{"compound": "ordered Zr0.75Ti0.25Ru", "space_group": "Pmmm, #47", "method": "r²SCAN", "shear modulus [GPa]": 92.8, "Young's modulus of elasticity [GPa]": 241, "Poisson's ratio": 0.30, "calculated density [g/cc]": 9.06, "bulk modulus [GPa]": 198, "Ranganathan–Ostoja-Starzewski anisotropy index": 0.42}
{"compound": "Sc3Hf4N8", "space_group": "C2/m", "method": "r²SCAN", "shear modulus [GPa]": 168, "Young's modulus of elasticity [GPa]": 403, "Poisson's ratio": 0.20, "calculated density [g/cc]": 8.77, "bulk modulus [GPa]": 220, "Ranganathan–Ostoja-Starzewski anisotropy index": 0.01}
{"compound": "MgAg8Al2", "space_group": "C2/m, #12", "method": "r²SCAN", "shear modulus [GPa]": 30.5, "Young's modulus of elasticity [GPa]": 83.1, "Poisson's ratio": 0.36, "calculated density [g/cc]": 8.43, "bulk modulus [GPa]": 101, "Ranganathan–Ostoja-Starzewski anisotropy index": 3.4}
{"compound": "BaRh6Ge3Si", "space_group": "P-6m2", "method": "r²SCAN", "shear modulus [GPa]": 80.0, "Young's modulus of elasticity [GPa]": 208, "Poisson's ratio": 0.30, "calculated density [g/cc]": 9.55, "bulk modulus [GPa]": 174, "Ranganathan–Ostoja-Starzewski anisotropy index": 0.18}
{"compound": "Fe2As3Se", "space_group": "Pm", "method": "r²SCAN", "shear modulus [GPa]": 93.3, "Young's modulus of elasticity [GPa]": 219, "Poisson's ratio": 0.17, "calculated density [g/cc]": 7.31, "bulk modulus [GPa]": 99.8, "Ranganathan–Ostoja-Starzewski anisotropy index": 1.7}
{"compound": "K2SnBr4", "space_group": "P21212", "method": "r²SCAN+rVV10", "shear modulus [GPa]": 7.5, "Young's modulus of elasticity [GPa]": 19.4, "Poisson's ratio": 0.29, "calculated density [g/cc]": 3.54, "bulk modulus [GPa]": 15.5, "Ranganathan–Ostoja-Starzewski anisotropy index": 0.61}
{"compound": "BaCaMgP2", "space_group": "Cmc2_1, #36", "method": "r²SCAN+rVV10", "shear modulus [GPa]": 32.6, "Young's modulus of elasticity [GPa]": 80.1, "Poisson's ratio": 0.23, "calculated density [g/cc]": 3.34, "bulk modulus [GPa]": 47.6, "Ranganathan–Ostoja-Starzewski anisotropy index": 0.37}
{"compound": "CaRhIrO6", "space_group": "P-31c, #163", "method": "r²SCAN", "shear modulus [GPa]": 47.8, "Young's modulus of elasticity [GPa]": 125, "Poisson's ratio": 0.31, "calculated density [g/cc]": 6.24, "bulk modulus [GPa]": 97.3, "Ranganathan–Ostoja-Starzewski anisotropy index": 0.72}
{"compound": "La6AuSe5", "space_group": "C2/m, #12", "method": "r²SCAN+rVV10", "shear modulus [GPa]": 33.5, "Young's modulus of elasticity [GPa]": 86.9, "Poisson's ratio": 0.30, "calculated density [g/cc]": 6.92, "bulk modulus [GPa]": 71.4, "Ranganathan–Ostoja-Starzewski anisotropy index": 1.7}
{"compound": "LaAu6Al3", "space_group": "P1, #1", "method": "r²SCAN", "shear modulus [GPa]": 28.1, "Young's modulus of elasticity [GPa]": 77.6, "Poisson's ratio": 0.38, "calculated density [g/cc]": 11.9, "bulk modulus [GPa]": 105, "Ranganathan–Ostoja-Starzewski anisotropy index": 1.5}
{"compound": "IrIn3F", "space_group": "Cmmm, #65", "method": "r²SCAN+rVV10", "shear modulus [GPa]": 21.4, "Young's modulus of elasticity [GPa]": 58.1, "Poisson's ratio": 0.36, "calculated density [g/cc]": 6.98, "bulk modulus [GPa]": 66.7, "Ranganathan–Ostoja-Starzewski anisotropy index": 12}
{"compound": "MnPdO4", "space_group": "P2_1/c, #14", "method": "r²SCAN+U", "shear modulus [GPa]": 116, "Young's modulus of elasticity [GPa]": 296, "Poisson's ratio": 0.27, "calculated density [g/cc]": 6.33, "bulk modulus [GPa]": 216, "Ranganathan–Ostoja-Starzewski anisotropy index": 1.2}